According to GGA-PBEsol, Sn4PbGeSi2 in Cm (+1.5% biaxial strain in the (001) plane) has a minimum optical phonon frequency ω_min at the Γ point (imaginary modes negative) of 21.00 cm-1.

At the r²SCAN level, Mg3Zn2O5 in R-3m shows an a-axis lattice constant of 2.994 Å, a c lattice constant of 36.53 Å, a ρ of 4.984 g/cm³, a mean distance to the closest neighbouring atom of 2.104 Å, a minimum first-shell coordination distance d_min of O of 2.093 Å and a longest O–neighbour distance in the first coordination sphere of 2.139 Å.

According to r²SCAN, Pt4Zn6LiAu in I4/mmm has a minimum optical phonon frequency ω_min at the Γ point (imaginary modes negative) of 60.19 cm-1.

At the GGA-PBEsol level, Mg2Y6Ga3Si in I4mm (-2.4% (001) biaxial strain) shows an atomic volume of 22.9 Å3/atom.